DFT results

NiIr3B3 (space group R-3) / r²SCAN (remark: metallic, and in good metals electrons carry most of the heat) / ratio of bulk modulus to shear modulus 3.35 / compressional wave velocity 4.99 km s⁻¹ / shear sound velocity 2.30 km s⁻¹ / mean sound velocity vm 2.60 km s⁻¹ / T_Debye 348 K / minimum phonon thermal conductivity 1.1 W/m·K
TiSnS4 (space group C2/m, #12) / r2SCAN+rVV10 / compression modulus 36 GPa